{"formula": "monoclinic HfO2", "case": "(Nb_{Hf}–Sr_{Hf}) defect complex, charge 0, spin 1/2, about C1 symmetry, nucleus: Hf with 7 O at 2.03 to 2.28 Å, 3.89 Å from the atom with the most spin", "xc": "PBEsol on HSE06 geometries", "remark": "this charge is never the stable one; the isotropic part lacks core polarization", "A_iso(¹⁷⁷Hf) [MHz]": 2.85, "¹⁷⁷Hf dipolar HFC A_dip (A∥ = A_iso + 2A_dip) [MHz]": 3.49}
{"formula": "Pca2₁ ZrO2 with 6.25% La on cation sites and 3.12% Cl on anion sites", "case": "stress-free, Zr30La2O62Cl2 SQS supercell, one configuration", "xc": "DFT (r2SCAN)", "remark": "not checked against measurements", "BH [GPa]": 178, "Hill-averaged shear modulus [GPa]": 94}
{"formula": "As2Se3 glass", "case": "one Ar atom, deepest energy well in a single cell, centered 2.85 Å from the closest atom of the undisturbed matrix, with a closest contact of 3.40 Å between Ar and As", "xc": "r2SCAN+rVV10", "remark": "not checked against measurements; a learned potential made the glass", "solution energy (relative to the free gas, negative if bound) [eV]": -0.06, "ZPE correction to E_sol [eV]": 0.01}
{"formula": "gaseous SiBr(NMe2)", "case": "name: bromo(dimethylamido)silicon", "xc": "binary-encounter-Bethe (BEB) theory on G0W0 levels//ωB97X-D3(BJ)", "remark": "not checked against measurements", "total electron-impact ionization cross section Q_ion(70 eV) [Å²]": 16.2, "total electron-impact ionization cross section Q_ion(100 eV) [Å²]": 15.4, "total electron-impact ionization cross section Q_ion(200 eV) [Å²]": 11.7, "total electron-impact ionization cross section Q_ion(500 eV) [Å²]": 6.67, "total electron-impact ionization cross section Q_ion(1000 eV) [Å²]": 3.99}
{"formula": "bare β-Ga2O3(010)", "case": "band of the antisymmetric N-C stretch of CH3 bonded to N (mixed with the skeletal bend at Ga bonded to N and three O; one mode per cell) at the reacting site after the step SiMe3(NMe2) → SiMe3* + NMe2*, 1.4 nm² cell", "xc": "r2SCAN+rVV10", "remark": "not checked against measurements; the product may have lower forms", "IR intensity per cell with the field normal to the surface [km/mol]": 0.1}
{"formula": "TiSi2", "sg": "Cmcm", "case": "C49 structure, axes a < c < b, in tension along [010], other stresses relaxed", "xc": "DFT (r2SCAN)", "ε_trans along [100] at ε_axial = +1% [%]": -0.2, "ε_trans along [100] at ε_axial = +2.5% [%]": -0.4, "ε_trans along [100] at ε_axial = +5% [%]": -0.8, "ε_trans along [100] at ε_axial = +7.5% [%]": -1.2, "ε_trans along [100] at ε_axial = +10% [%]": -1.7, "ε_trans along [100] at ε_axial = +12.5% [%]": -2.0}
{"formula": "layered hexagonal (held flat) Al0.67Sc0.33N with Ca on 2.08% of the cation sites and Si on 2.08% of the cation sites", "case": "stress-free, one quasi-random Al30Sc16SiCaN48 cell", "xc": "DFT (PBEsol)", "remark": "not checked against measurements", "total energy relative to the wurtzite structure [meV per formula unit]": 48.3}
{"formula": "Si3N4(0001) (β phase, NH2: 6.0 nm⁻², NH: 6.0 nm⁻²)", "case": "C atom (in a molecule with no bond to the surface; bonded to H and 2 C) of intact adsorbed 2,2,6,6-tetramethyl-3,5-heptanedione (enol), adsorbed at an areal density of 0.67/nm²", "xc": "PBEsol ΔSCF on r2SCAN+rVV10 geometries", "remark": "not checked against measurements", "core-level C 1s binding-energy shift (relative to C bonded to H and 2 C in gaseous Hthd) [eV]": -0.68}
{"formula": "gas-phase ion-pair formation e⁻ + SeMe(SMe) → SeMe⁻ + SMe⁺ (rearranged) + e⁻", "xc": "B2GP-PLYP-D3(BJ)//ωB97X-D3(BJ)", "remark": "not checked against measurements", "thermodynamic threshold (T = 0 K) [eV]": 8.59}
{"formula": "the reaction RuO(cymene)* → RuO* + cymene* on Ru(10-11)", "case": "cymene: p-cymene", "xc": "harmonic transition-state theory on RPBE//rev-vdW-DF2", "remark": "the barrier may be far too high, as the path may not begin at the reactant's lowest pose", "base-10 logarithm of the per-site reverse rate constant in s⁻¹ at 300 °C and unit coverages": 2.9}
{"formula": "the reaction Si3H8* → SiH3SiH2* + SiH3* on Si-terminated tetragonal WSi2(112) precovered with 14.5 Si per nm²", "case": "1.24 nm² cell", "xc": "RPBE//rev-vdW-DF2", "remark": "not checked against measurements; the surface itself rearranges; the layer rearranges into a lower form than its reference; an adsorbed state may be short-lived; the search may have missed a lower arrangement of the layer", "reaction energy E_rxn, non-interacting separate adsorbates [eV]": -1.31}
{"formula": "elementary step MoO2* → MoO* + O* on C-covered Mo(110) with 7.1 preadsorbed C atoms per nm²", "case": "surface cell area 1.12 nm²", "xc": "RPBE//rev-vdW-DF2", "remark": "this method puts whole depositions too far uphill; the surface itself rearranges; the layer rearranges into a higher form than its reference, and a lower one may exist; the layer rearranges into a lower form than its reference; the layer has a lower arrangement that the search missed; the search may have missed a lower arrangement of the layer; may include a further rebuilding of the surface", "reaction energy E_rxn, non-interacting separate adsorbates [eV]": -0.55}
{"formula": "Co/Au(100) (single adatom)", "xc": "DFT (PBEsol)", "remark": "the same calculation in r2SCAN+rVV10 missed its lab check on barriers", "lowest hopping diffusion barrier [eV]": 1.135, "Ea (exchange mechanism, adatom with surface atom) [eV]": 0.284}
{"formula": "Ru(acac)2(CO)2 adsorbed on Al-terminated RuAl(100) precovered with 14.9 Al per nm²", "case": "1.61 nm² cell, acac: acetylacetonate", "xc": "rev-vdW-DF2", "remark": "this method missed its lab check on clean surfaces; the program warned about an electronic state; an adsorbed state may be short-lived; the layer is metastable", "ΔE_ads (negative for stable adsorption) [eV]": -1.50}
{"formula": "(101) surface of α-cristobalite SiO2 with 4.9 Q³ silanols/nm²", "case": "loss peak (mostly the O-H stretch of hydrogen-bonded OH bonded to Si; the lower in wavenumber of 2 such) in the infrared difference spectrum (after less before, reacting groups only, field normal to the surface, 20 cm-1 line width) of the step Sn-O-H* + HfCl4 → Sn-O-HfCl3* + HCl (earlier: SnCl4 binds at O-H and loses Cl as HCl, then H2O replaces the grafted group's Cl with OH, releasing HCl (three times)), cell area 1.6 nm²", "xc": "r2SCAN+rVV10", "remark": "not checked against measurements; the product may have lower forms", "decrease in IR intensity per cell (single-line equivalent, matched by peak height) [km/mol]": 130}
{"formula": "MoC", "sg": "#187", "case": "Pt_{C}", "xc": "DFT (r2SCAN)", "q_Bader(Pt) [e]": -0.75, "local magnetic moment on Pt [Bohr magnetons]": 0, "relaxation volume [Å³]": 16.2, "d_min(Pt-Mo) [Å]": 2.34, "d_min(Pt-C) [Å]": 2.44}
{"formula": "inward diffusion of B at the Al-terminated θ-CuAl2(001) surface", "case": "1.4 B atoms/nm², from its most stable site up to 2.15 Å deep to that 2.15 to 5 Å deep", "xc": "RPBE + harmonic transition-state theory on rescaled rev-vdW-DF2 geometries and vibrations", "remark": "not checked against measurements", "log₁₀(k/s⁻¹) at 200 °C": 9.6, "log₁₀(k/s⁻¹) at 300 °C": 10.2, "log₁₀(k/s⁻¹) at 400 °C": 10.6}
{"formula": "amorphous ternary oxide containing gallium and zinc in a mole ratio of 1 to 2", "case": "Ga atom (bonded to 5 O at 1.87 to 2.15 Å), pristine, quenched model 5", "xc": "DFT (r2SCAN)", "remark": "such values missed their lab check; a learned potential made the glass", "nuclear quadrupole coupling constant C_Q of ⁷¹Ga [MHz]": 15.4, "asymmetry parameter of the nuclear quadrupole interaction": 0.69}
{"formula": "Al on Si's site with added H near the interface of nitrided SiO2 on the polar faces of 4H-SiC", "case": "interface 1 of nitrided SiO2 on Si-face 4H-SiC (0001), 0.5 Å into the 4H-SiC", "xc": "DFT (r2SCAN)", "remark": "one site in one model; a metastable level in HSE06; its depth differs with its charge; the same calculation in HSE06 missed its lab check", "ε(0/-1) − E_VBM, 4H-SiC [eV]": 2.19}
{"formula": "GaAlAs2 (P-4m2) at a substitutional Cd doping level of 1.4×10²¹/cm³ (12.5% of Al positions)", "case": "neutral dopants arranged periodically in an ordered alloy, fixed undoped r2SCAN cell, without spin-orbit interaction", "xc": "TASK on r2SCAN geometries", "remark": "the same calculation in HSE06 missed its lab check", "optical mass for E ∥ c in the rigid-band model of the undoped crystal at matched hole density [m0]": 0.503, "m_opt,⊥c of the pristine host under rigid-band hole doping to the same carrier concentration [m0]": 0.503}
{"formula": "RhSi", "sg": "#62", "case": "free-standing 0.94 nm diameter [100] nanowire, 28 atoms/cell, cell formula Rh14Si14", "xc": "DFT (r2SCAN)", "fraction of bulk bonds broken in the ideal cut (bond cutoff 2.89 Å) [%]": 21, "fraction of undercoordinated atoms in the ideal bulk-cut structure [%]": 64}
{"formula": "amorphous C96H54 (a-C:H, [H] = 36 at.%)", "case": "reaction C=C + NH3 → C(NH2)-CH of one molecule with one C=C bond, at one 1.35 Å bond picked as typical, with the attacked C bonded to 3 C, and the double bond's other C to 1 H and 2 C at angles of 120° and 124° to the bond", "xc": "transition-state theory on r2SCAN+rVV10", "remark": "not checked against measurements; the glass is a bond-switching model; may be several orders of magnitude too high; no tunnelling or back reaction", "intrinsic rate constant at 25 °C with the molecule in place at the bond (log10 of the value in s⁻¹)": -54.5, "log10 per-bond rate (s⁻¹, equilibrated with 1 bar of gas, 25 °C)": -54.6}
{"formula": "AlN", "case": "Hf_{Al}, overall spin moment 1 μB when the defect charge is 0, 2 μB when it is -1", "xc": "hybrid DFT (HSE06)", "remark": "the spin is unsure", "ε(-/0) − Ev [eV]": 5.44, "Ec − ε(-/0) [eV]": 0.15}
{"formula": "the reaction Si3H8* → SiH3SiHSiH3* + H* on Si-terminated Mo3Si(110) precovered with 3.7 N(CH3)2 per nm²", "case": "1.35 nm² cell", "xc": "harmonic transition-state theory on RPBE//rev-vdW-DF2", "remark": "the layer rearranges into a higher form than its reference, and a lower one may exist; an adsorbate has partly split; the search may have missed a lower arrangement of the layer", "log10 kf(200 °C) in s⁻¹": 12.3, "log10 kf(300 °C) in s⁻¹": 12.5, "log10 kf(400 °C) in s⁻¹": 12.6, "base-10 logarithm of the per-site reverse rate constant in s⁻¹ at 300 °C and unit coverages": 8.8}
{"formula": "3C-SiC", "sg": "F-43m", "case": "Mo on Si's site, net spin 1 μB at charge +1 and 2 μB at charge 0", "xc": "hybrid DFT (HSE06)", "mass-weighted displacement ΔQ between charge states +1 and 0 [amu^½ Å]": 0.59, "max. atomic displacement, +1/0 [Å]": 0.05}
{"formula": "ZnF2(110) with one added ZnF2 unit", "case": "reaction Zn(PMe3)2* + 2 F* → ZnF2(PMe3)2(g) at the added Zn atom (originally bonded to 5 F), 1.65 nm² cell", "xc": "ωB97M-V//r2SCAN+rVV10", "remark": "not checked against measurements; a state may be metastable", "energy change on desorption of the etch product [eV]": 3.48}
{"formula": "HfZrO4", "sg": "Pc", "case": "Y on Zr's site, polar orthorhombic phase, Hf and Zr in alternate (001) planes, charge +1, spin 1, about C1 symmetry, nucleus: O with 2 Hf at 2.11 to 2.15 Å, 1 O at 2.34 Å and 1 Y at 2.39 Å, 2.95 Å from the atom with the most spin", "xc": "hybrid DFT (HSE06)", "remark": "a lower, rearranged state exists", "¹⁷O principal hyperfine coupling constant (smallest in magnitude) [MHz]": 21.9, "¹⁷O principal hyperfine coupling constant (middle by magnitude) [MHz]": 22.8, "principal component of A(¹⁷O) with the largest absolute value [MHz]": -123, "core spin-polarisation contribution to A_iso(¹⁷O) [MHz]": 41.4}
{"formula": "amorphous mixed oxide of indium, gallium and zinc in the atomic proportions 5:1:6", "case": "O atom (bonded to 1 In and 3 Zn at 1.93 to 2.16 Å) (the lower in coupling of 2 such), pristine, quenched model 6", "xc": "DFT (r2SCAN)", "remark": "such values missed their lab check; a learned potential made the glass", "nuclear quadrupole coupling constant C_Q of ¹⁷O [MHz]": 1.63, "asymmetry parameter of the nuclear quadrupole interaction": 0.80}
{"formula": "AlInP2", "sg": "#115", "case": "Ag_{In}, atoms exchanged with reservoirs of the pure elements", "xc": "r2SCAN with HSE06 band edges + a polaron self-interaction correction", "remark": "not checked against measurements", "defect formation enthalpy with the Fermi energy at midgap [eV]": 2.19, "stable charge state q at midgap EF [e]": -1}
{"formula": "Si(111) covered with hydrogen except at the reacting site", "case": "gain peak (mostly the Si-H stretch of SiH bonded to three Si) in the infrared difference spectrum (after less before, reacting groups only, field normal to the surface, 20 cm-1 line width) of the step Si2H6(g) → Si2H5* + H* (at two neighbouring top atoms (bare Si and bare Si)), cell area 1.2 nm²", "xc": "r2SCAN+rVV10", "remark": "not checked against measurements; the product may have lower forms", "IR intensity gain per cell, expressed as a single line of equal peak height [km/mol]": 9.7}
{"formula": "substrate-free ZrO2 film with a thickness of 6 cation layers, cut parallel to the (101) plane of the polar Pca21 crystal", "case": "1 O²⁻ relocated to the positive face from the negative face for every 74 Å², 1 by 2 surface cell, polar direction parallel to c", "xc": "HSE06 on r2SCAN+rVV10 geometries", "remark": "not checked against measurements; the bare film is only metastable", "reaction energy ΔEr for placing charges on the bare slab's two surfaces (per pair, exothermic if negative) [eV]": -0.912, "IP − IP_bare (each from the bulk valence band edge and averaged over both faces) [eV]": 0.14}
{"formula": "amorphous mixed oxide of indium, gallium and zinc in the atomic proportions 10:1:1", "case": "O atom (neighbours Ga at 1.91 Å (which has 5 O), Zn at 2.05 Å (5 O), In at 2.31 Å (6 O), In at 2.57 Å (6 O)), sample from quench run 7, no defects, structurally rearranged to lower energy, line broadening of 1 eV, absolute energy scale set by the measured peak of ZnO", "xc": "r2SCAN with half a core hole", "remark": "such values missed their lab check; a learned potential made the glass", "onset energy of the oxygen K-edge NEXAFS spectrum at the 0.25 Mb level [eV]": 531.51, "center of gravity of the O K-edge absorption from 528 to 548 eV [eV]": 538.45, "energy of the 1st of 4 peaks in the oxygen K-edge X-ray absorption spectrum [eV]": 533.7, "energy position of oxygen K-edge XANES peak 2 of 4 [eV]": 537.8, "E_peak (O K-edge absorption, peak 3 of 4) [eV]": 540.9, "energy position of peak 4 of 4 in the O K-edge X-ray absorption near-edge structure [eV]": 546.4}